First-principles data

compound, space group, case, functional, remark, result
aluminum, "Fm3̄m, no. 225", "step running along the [010] direction on the (100) facet, one atomic layer in height, derived from (701) without reconstruction, steps separated by terraces of width 14.1 Å", LDA on rescaled PBEsol geometries, such dipoles came out smaller than the few measured ones, step-edge dipole p_step per unit cell along the step (positive if the work function drops) 0.084 D
"fluorinated α-Al2O3(0001), with 15.3 F per nm²", -, "ligand transfer F* + CCl4 → Cl* + CFCl3, which hands Cl to a top Al atom (originally bonded to 3 O and 3 F), 1.37 nm² cell", r2SCAN+rVV10, a surface atom is also pulled from its site; the product has a lower form, length of the newly formed Cl-Al bond in the product 2.05 Å
amorphous InGaO_x (In/Ga = 1/1), -, "Ga atom (bonded to 4 O at 1.81 to 1.87 Å), no defects, quench #4", r²SCAN, such values missed their lab check; a learned potential made the glass, ⁷¹Ga QCC (C_Q) -12.0 MHz; quadrupolar asymmetry 0.48
vacuum-separated ZrO₂ (111) slab containing 5 cation layers and constructed from the monoclinic structure (space group P21/c), -, "double-sided H₂O adsorption, 5 per side per 49 Å² cell", r2SCAN+rVV10, not checked against measurements, "cation layer 1 effective coordination number (layers numbered from the surface, mean of top and bottom) 6.7; cation layer 2 effective coordination number (layers numbered from the surface, mean of top and bottom) 6.7; cation layer 3 effective coordination number (layers numbered from the surface, mean of top and bottom) 6.7"
GaN/SiO₂ heterostructure formed on the polar surfaces of GaN, -, Si atom (bonded to 3 O at 1.56 to 1.63 Å and 1 N at 1.78 Å; 4.2 Å from the defect's centre; 1.0 Å into the amorphous SiO2 from the interface at the N face (000-1) of GaN) at interstitial H (charge -1; 3.7 Å into the amorphous SiO2 from the interface at the N face (000-1) of GaN) in a stack, HSE06 ΔSCF, atoms' shifts narrowly missed their lab check; one small model of the interface; the frozen core made Si's shifts 12% too large in test molecules, ΔEB(Si 2p) referenced to the average line position inside the a-SiO₂ layer without the defect -1.31 eV
gaseous GeH2Cl2⁺, -, "doublet, cation of: dichlorogermane", ωB97X-D3(BJ), -, zero-point energy 0.507 eV; minimum harmonic frequency ω_min 217 1/cm; max. harmonic vib. freq. 2323 1/cm
gas-phase ligand exchange between IrF₆ and BCl₃ to form IrClF₅ and BCl₂F, -, -, ωB97X-D3(BJ), -, "transition-state entropy at 298 K and 1 bar (relative to the separated reactants, quartet path, step 2 of 2) -147.4 J/(mol K); zero-point contribution to the transition-state enthalpy (relative to the separated reactants, quartet path, step 2 of 2) 1.6 kJ/mol"
"methylated amorphous SiO2 (a model of SiOCH), with 2.8 Si-CH3 and 1.4 OH per nm²", -, "reaction O-H* + TaCl5 → O-TaCl4* + HCl at a full inhibitor layer of (dimethylamino)trimethylsilane (bound by SiMe3(NMe2) + H* → SiC3H9* + C2H7N; 0.7 per nm²), 1.45 nm² cell", r2SCAN+rVV10, one patch of a glass that a learned potential made; the slab may have a lower form, partial charge of the reacting O atom at the transition state from Bader analysis -1.43 e; partial charge of the reacting H atom at the transition state from Bader analysis 0.48 e; partial charge of the reacting Ta atom at the transition state from Bader analysis 2.66 e; partial charge of the reacting Cl atom at the transition state from Bader analysis -0.47 e
polar o-HfO₂ co-doped with cation-site Al (3.12%) and anion-site F (1.56%), -, "zero stress, one Hf₃₁AlO₆₃F SQS supercell, coherent switching path through the t-phase", r2SCAN+rVV10, not checked against measurements; the tetragonal structure is distorted, "ferroelectric switching energy barrier 75.6 meV per formula unit; energy of the switched state referenced to the as-built state, dopants staying on the same sites 9.2 meV per formula unit; spontaneous polarisation along c, taken as half the switched charge 50.7 μC/cm2"
rutile stannic oxide, -, "Zn_Sn center, q = -2, n_def = 1 × 10²⁰ cm⁻³, no scattering by free carriers", r2SCAN + T-matrix and Boltzmann transport, this method missed its lab check on dopants that give free carriers; the defect's scattering is probably a little low; the change in the bonds probably reaches beyond the atoms calculated, defect contribution to the mean phonon scattering rate at 1.5 THz 0.82 ns⁻¹; defect contribution to the mean phonon scattering rate at 2 THz 2.5 ns⁻¹; defect contribution to the mean phonon scattering rate at 3 THz 19 ns⁻¹; defect contribution to the mean phonon scattering rate at 4 THz 37 ns⁻¹; defect contribution to the mean phonon scattering rate at 6 THz 59 ns⁻¹; defect contribution to the mean phonon scattering rate at 8 THz 80 ns⁻¹
amorphous-phase In₂O₃, -, "O atom (bonded to 4 In; 2.92 Å from the defect) at interstitial H (charge -1; as H on metal; nearest metals In at 1.9 Å, In at 2.0 Å, In at 2.9 Å, In at 3.0 Å and In at 3.2 Å)", r²SCAN, such values missed their lab check; a learned potential made the glass; usually not the lowest form at this charge, ¹⁷O C_Q -1.90 MHz; quadrupolar asymmetry 0.73
Ru(0001) with a quarter monolayer of atomic oxygen adsorbed at hcp hollows in a (2×2) arrangement, -, "surface O atom (bonded to 3 Ru, and to Si of the adsorbate; 0.1 Å above the adsorbate-free surface's top heavy atom) beside intact adsorbed SiH2I2, θ = 0.99 nm⁻²", r2SCAN+rVV10, "at best metastable, as a reacted form is lower", O–Ru bond length 2.10 Å; surface–adsorbate O–Si bond length 1.81 Å
missing O atom near the interface of amorphous HfO₂ with amorphous Al₂O₃, -, "mixed Al/Hf coordination (1 Al, 3 Hf), 0.5 Å inside a-HfO₂ from interface 2", HSE06, one site in one model; a metastable level; not converged with the cell's size; a lower structure may be missing; this method missed its lab check, thermodynamic transition level ε(+2/+1) relative to the valence band maximum of amorphous HfO₂ 4.35 eV; trap level (+2/+1) below EC of a-HfO₂ 1.21 eV; thermodynamic transition level ε(+2/+1) relative to the valence band maximum of amorphous Al₂O₃ 4.10 eV; trap level (+2/+1) below EC of a-Al₂O₃ 1.34 eV
"amorphous mixed oxide of indium, gallium and zinc in the atomic proportions 2:1:2", -, "Zn atom (bonded to 5 O; 2.58 Å from the defect) at an O vacancy holding two H (charge +2; as one H on metal and a hydroxyl; the missing O was bonded to 3 In and 1 Ga; nearest metals Ga at 1.8 Å, In at 2.3 Å, In at 2.5 Å, In at 2.5 Å and Ga at 3.6 Å)", HSE06 on r2SCAN geometries, "such values missed their lab check; a learned potential made the glass; the sign means little, as η is near 1", C_Q(⁶⁷Zn) -16.1 MHz
bare TiN(100), -, "reaction Ru(PhEt)(Et-chd) → Ru(PhEt)* + Et-chd* (Ru(PhEt)(Et-chd) = (1-ethyl-1,4-cyclohexadiene)(ethylbenzene)ruthenium) at a full inhibitor layer of butylphosphonic acid (bound by BuPO3H2 → PC4H10O3* + ½ H2; 5.6 per nm²), less one molecule per cell,, 1.78 nm² cell, gas at 10 Pa", transition-state theory on r2SCAN+rVV10, "not checked against measurements; a surface atom is drawn up, over an unknown barrier; from a constrained structure, not a true saddle; its electronic state is in doubt; the final products' energy is unknown; with estimated vibrations", "log10(net TOF / s⁻¹) at 150 °C, without competing reactions -96.0; log10(net TOF / s⁻¹) at 250 °C, without competing reactions -77.9; log10(net TOF / s⁻¹) at 350 °C, without competing reactions -65.6"
ZrSiO4, I41/amd, "vacancy of O, charge 0, atom: Zr with 7 O at 2.11 to 2.28 Å, 2.3 Å from the defect", HSE06 ΔSCF on r2SCAN geometries, "such values missed their lab check, which had only other elements", Zr 3d BE shift vs. pristine crystal -0.53 eV